{"formula": "Ta5MoMn2Ga4C4", "sg": "Cm", "case": "close pair", "xc": "PBEsol", "shortest Mo···Mo pair distance d_min [Å]": 2.935}
{"formula": "monoclinic InGa2P2Sb", "sg": "Cm, No. 8", "xc": "sX-LDA", "theoretical lowest direct band-gap energy E_dir [eV]": 0.750}
{"formula": "Y2FeCo3", "sg": "P63/mmc", "case": "(10-10) surface, 13.2 Å film", "xc": "optPBE-vdW", "average DOS within approximately ±0.2 eV of the Fermi level [states/eV per atom]": 1.131, "spin polarization near E_F [%]": -45.74, "largest local magnetic moment (spin contribution) [Bohr magnetons]": 2.190}
{"formula": "FeNb2O6", "sg": "C2/m", "xc": "PBEsol", "ΔH_f [eV/atom]": -2.27}
{"formula": "monoclinic VMo2NbS8", "sg": "Cm, No. 8", "xc": "HSE06+D3(BJ)", "average DOS within approximately ±0.4 eV of the Fermi level [states/eV per atom]": 0.340}
{"formula": "trigonal SrCa5Zn4Ga2", "sg": "P3m1, No. 156", "xc": "MACE-MPA-0 (machine-learned potential)", "bulk modulus B [GPa]": 30}
{"formula": "tetragonal ordered LaP0.5As0.5", "sg": "P4/mmm, No. 123", "case": "(110) surface, 9.1 Å film", "xc": "PBEsol", "average DOS within approximately ±0.2 eV of the Fermi level [states/eV per atom]": 0.051}
{"formula": "SrAu2AgAl2", "sg": "P-3m1", "xc": "r2SCAN", "cell volume per atom [Å3/atom]": 21.2}
{"formula": "Ta3MnRu2", "case": "(110)-oriented film, about 9 Å thick, with Ti for the outermost Mn", "xc": "PBEsol", "mean nearest-neighbour distance [Å]": 2.630, "vertical distance between the top and bottom atoms [Å]": 6.875, "distance from a substituted site to the nearest host atom in the film [Å]": 2.762}
{"formula": "trigonal HgGaTeI", "sg": "P3m1, No. 156", "case": "2D slab, 2 layers", "xc": "r2SCAN+rVV10", "harmonic mean of the directional hole effective masses [m₀]": 3.333}
{"formula": "hexagonal Sc6Sb2P", "sg": "P-62m, No. 189", "case": "V_Sb× center, 27-atom cell, from the pure elements", "xc": "vdW-DF3-opt1", "remark": "doubtful: it includes the strain energy of another functional's geometry", "E_form [eV]": 3.96}
{"formula": "cubic Y2ZnAl", "sg": "Fm-3m, No. 225", "case": "(110) surface, 7.5 Å film", "xc": "vdW-DF-C09", "remark": "doubtful", "average DOS within approximately ±0.2 eV of the Fermi level [states/eV per atom]": 0.795}
{"formula": "orthorhombic CdS", "sg": "Pmmn, No. 59", "case": "As_S center (site 1 of 2), 1 in 12", "xc": "MACE-MPA-0 (machine-learned potential)", "substitution energy E_sub [eV]": 1.30}
{"formula": "trigonal Sr3ZnTaNbO9", "sg": "P3m1, No. 156", "xc": "PBEsol", "cell volume per atom [Å3/atom]": 12.8}
{"formula": "BaCdOS", "case": "(11-20) film, about 8 Å thick (on the ordered crystal's own axes), with Sr for the outermost Ba", "xc": "HISS+SOC", "theoretical lowest direct band-gap energy E_dir [eV]": 3.737}
{"formula": "tetragonal AgCuSb", "sg": "P4/nmm, No. 129", "case": "Si_Sb center, 1 in 8", "xc": "HSE06", "average DOS within approximately ±0.4 eV of the Fermi level [states/eV per atom]": 0.270}
{"formula": "TaCo6Si6", "sg": "P6/mmm", "xc": "PBEsol", "elastic stiffness constant C33 [GPa]": 551.1, "elastic stiffness constant C44 [GPa]": 134.9, "ν_VRH": 0.235, "longitudinal wave speed c_L in a polycrystal [km/s]": 7.473, "polycrystalline transverse sound velocity [km/s]": 4.397, "Debye temperature from elastic constants [K]": 643.8}
{"formula": "tetragonal Ge", "sg": "P4_32_12, No. 96", "case": "Bi_Ge center (site 1 of 2), 1 in 48", "xc": "HSE06", "remark": "doubtful: it includes the strain energy of another functional's geometry", "substitution energy E_sub [eV]": 1.27}
{"formula": "monoclinic LaAlTa2O8", "sg": "Cm, No. 8", "case": "V_O× center (site 4 of 8), 48-atom cell", "xc": "r2SCAN", "remark": "doubtful", "largest local magnetic moment (spin contribution) [Bohr magnetons]": 0.489}
{"formula": "Na2HOBr", "sg": "P21/m", "case": "(010) surface, 3.7 Å film", "xc": "r2SCAN+D4", "remark": "doubtful: this method may have relaxed the cell to another structure than the given one", "ionization potential (IP) [eV]": 6.07}
{"formula": "monoclinic W3Mo2Ge2Si8", "sg": "C2/m, No. 12", "xc": "LDA", "remark": "doubtful: it includes the strain energy of another functional's geometry", "ΔH_f [eV/atom]": -0.39}
{"formula": "monoclinic La2CoAg", "sg": "P2_1/m, No. 11", "case": "(010) surface, 8.9 Å film", "xc": "r2SCAN", "electron work function [eV]": 2.63}
{"formula": "orthorhombic Rb2PdO2", "sg": "Immm, No. 71", "case": "(010) surface, 12.3 Å film", "xc": "r2SCAN+D3(BJ)-ATM", "surface energy σ [J m⁻²]": 0.95}
{"formula": "tetragonal LiGaO2", "sg": "I-42d, No. 122", "case": "(110) surface, 6.3 Å film", "xc": "r2SCAN+D3(BJ)-ATM", "surface energy σ [J m⁻²]": 1.56}
{"formula": "tetragonal MoNi8", "sg": "I4/mmm, No. 139", "case": "(100) surface, 11.2 Å film", "xc": "PBEsol", "remark": "doubtful: the cells may be in different spin or electronic states, so their differences needn't come from the stated change", "average DOS within approximately ±0.2 eV of the Fermi level [states/eV per atom]": 1.667}
{"formula": "trigonal NbSn4S8Se2", "sg": "P-3m1, No. 164", "case": "Br_Se center, 1 in 6", "xc": "rVV10", "average DOS within approximately ±0.4 eV of the Fermi level [states/eV per atom]": 0.281}
{"formula": "PbHgSn2Se4", "sg": "Cccm", "xc": "PBEsol", "average DOS within approximately ±0.4 eV of the Fermi level [states/eV per atom]": 0.289}
{"formula": "Hf3Ta2Ga3", "sg": "P-31m", "case": "neutral Hf vacancy, 48-atom cell, from the pure elements", "xc": "r2SCAN", "E_form [eV]": 4.38}
{"formula": "rhombohedral In3Ga2PSb4", "sg": "R3m, No. 160", "case": "Bi_Sb center (site 2 of 4), 1 in 16", "xc": "HSE06", "remark": "doubtful: it includes the strain energy of another functional's geometry", "substitution energy E_sub [eV]": 0.38}
{"formula": "orthorhombic SrAl2Te4", "sg": "Cccm, No. 66", "xc": "HSE06", "theoretical max. energy gap near E_F [eV]": 2.257, "theoretical energy separation between the highest filled and lowest empty states [eV]": 2.257}
{"formula": "tetragonal ordered Mg0.2Cd0.8O", "sg": "I4/m, No. 87", "xc": "vdW-DF-C09", "average DOS within approximately ±0.4 eV of the Fermi level [states/eV per atom]": 0.189}
{"formula": "tetragonal USiS", "sg": "P4/nmm, No. 129", "case": "Nb_U center, 1 in 8", "xc": "LDA", "average DOS within approximately ±0.4 eV of the Fermi level [states/eV per atom]": 1.562, "spin polarization near E_F [%]": 42.84, "total magnetization of the cell [Bohr magnetons]": 11.14, "largest local magnetic moment (spin contribution) [Bohr magnetons]": 1.571}